Simulation summary

With HSE06, we obtain for Al-site La near the a-Al₂O₃/a-InGa₃Zn₂O₈ interface (0.4 Å into the amorphous InGa3Zn2O8 from interface 1, at a site bonded to 5 O) (remark: one site in one model; a metastable level; the glass itself may hold the carrier; includes a wider rearrangement of the stack; involves a charge at which the stack's own anions bond to each other; not converged with the cell's size) a +2/+1 CTL referenced to the VBM of amorphous InGa₃Zn₂O₈ of 2.61 eV, a CTL (+2/+1) depth below the a-InGa₃Zn₂O₈ CBM of 0.25 eV, a +2/+1 CTL referenced to the VBM of amorphous Al₂O₃ of 2.35 eV and a CTL (+2/+1) depth below the a-Al₂O₃ CBM of 3.08 eV.

Calculations on Ga on Hf's site near the interface of amorphous HfO2 on amorphous InGa3Zn2O8 (6.1 Å into the amorphous HfO2 from interface 1, at a site bonded to 7 O) with TASK (remark: one site in one model; a metastable level in HSE06; includes a wider rearrangement of the stack; involves a charge at which the stack's own anions bond to each other; the same calculation in HSE06 missed its lab check) yield a +1/0 CTL referenced to the VBM of amorphous InGa₃Zn₂O₈ of 1.09 eV.